First-principles data

hydroxylated anatase TiO2(001) slab with 4.7 terminally bound OH per nm² of surface, Cl atom (bonded to Mo, and to Ti of the surface) of intact adsorbed MoO2Cl2, coverage 0.78 × 10¹⁴ cm⁻² by PBEsol ΔSCF on r2SCAN+rVV10 geometries (remark: its lab check passed, but had no case like this; the real surface's full reconstruction is left out) => E_B(Cl 2p3/2) (adsorbate-free surface E_vac = 0, calibrated to one experimental line) 204.60 eV
bare alpha-Al2O3 (0001), Cl atom (bonded to Al of the surface) of intact adsorbed SiH3Cl, coverage 0.73 × 10¹⁴ cm⁻² by PBEsol ΔSCF on r2SCAN+rVV10 geometries (remark: its lab check passed, but had no case like this; partly dissociated, with a bond stretched by over 18%; at best metastable, as a reacted form is lower; a bond of the surface opens) => E_B(Cl 2p3/2) (adsorbate-free surface E_vac = 0, calibrated to one experimental line) 204.46 eV
clean monoclinic HfO2(-111) surface, Cl atom (in Cl3Ge; bonded to Ge) of reacted GeCl4 (split into Cl3Ge (on Hf and O) and Cl (on Hf)), coverage 0.76 × 10¹⁴ cm⁻² by PBEsol ΔSCF on r2SCAN+rVV10 geometries (remark: its lab check passed, but had no case like this; other products may be lower) => E_B(Cl 2p3/2) (adsorbate-free surface E_vac = 0, calibrated to one experimental line) 205.59 eV
p(2×1)-O/Mo(110) (0.5 ML, threefold hollow), Cl atom (bonded to Mo, and to 2 Mo of the surface) of intact adsorbed MoOCl4, coverage 0.89 × 10¹⁴ cm⁻² by RPBE ΔSCF on r2SCAN+rVV10 geometries (remark: its lab check passed, but had no case like this; partly dissociated, with a bond stretched by over 18%; at best metastable, as a reacted form is lower) => Cl 2p3/2 binding energy (referenced to the Fermi level, calibrated to one measured line) 198.81 eV
wurtzite ZnO(10-10) fluorinated to 11.9 F/nm², Cl atom (in BCl2; bonded to B; one of 2 alike) of reacted BCl3 (split into BCl2 (on O) and Cl (on Zn)), coverage 0.75 × 10¹⁴ cm⁻² by HSE06 ΔSCF on r2SCAN+rVV10 geometries (remark: its lab check passed, but had no case like this; the surface is metastable, as it has a lower form; other products may be lower) => E_B(Cl 2p3/2) (adsorbate-free surface E_vac = 0, calibrated to one experimental line) 206.52 eV
bare C54-phase TiSi2(001), Cl atom (bonded to Mo, and to Ti of the surface; one of 4 alike) of intact adsorbed MoCl5, coverage 0.64 × 10¹⁴ cm⁻² by r2SCAN ΔSCF on r2SCAN+rVV10 geometries (remark: its lab check passed, but had no case like this; the thin slab distorts; the surface is metastable, as it has a lower form; at best metastable, as a reacted form is lower) => Cl 2p3/2 binding energy (referenced to the Fermi level, calibrated to one measured line) 198.55 eV
In0.5Ga0.5As(110) (clean surface), Cl atom (bonded to As of the surface) of reacted Cl2 (split into Cl (on In) and Cl (on As)), coverage 0.69 × 10¹⁴ cm⁻² by r2SCAN ΔSCF on r2SCAN+rVV10 geometries (remark: its lab check passed, but had no case like this; the alloy is an ordered stand-in; other products may be lower) => E_B(Cl 2p3/2) (adsorbate-free surface E_vac = 0, calibrated to one experimental line) 203.55 eV
SiO2(101) (α-cristobalite, 4.9 OCH3 nm⁻²), Cl atom (bonded to C of the surface) of reacted SiCl4 (split into Cl3Si (on O) and CH3Cl (with CH3 from the slab, with no bond to the surface)), coverage 0.61 × 10¹⁴ cm⁻² by r2SCAN ΔSCF on r2SCAN+rVV10 geometries (remark: its lab check passed, but had no case like this; other products may be lower) => E_B(Cl 2p3/2) (adsorbate-free surface E_vac = 0, calibrated to one experimental line) 204.56 eV
2×1-reconstructed Si(100) slab with both atoms of every dimer singly F-terminated, Cl atom (bonded to Zr; one of 4 alike) of intact adsorbed ZrCl4, coverage 0.85 × 10¹⁴ cm⁻² by r2SCAN ΔSCF on r2SCAN+rVV10 geometries (remark: its lab check passed, but had no case like this; at best metastable, as a reacted form is lower) => E_B(Cl 2p3/2) (adsorbate-free surface E_vac = 0, calibrated to one experimental line) 204.86 eV
TiN(100) (clean surface), Cl atom (bonded to Ti of the surface; one of 2 alike) of intact adsorbed GaCl3, coverage 0.86 × 10¹⁴ cm⁻² by r2SCAN ΔSCF on r2SCAN+rVV10 geometries (remark: its lab check passed, but had no case like this; partly dissociated, with a bond stretched by over 18%; at best metastable, as a reacted form is lower) => Cl 2p3/2 binding energy (referenced to the Fermi level, calibrated to one measured line) 198.17 eV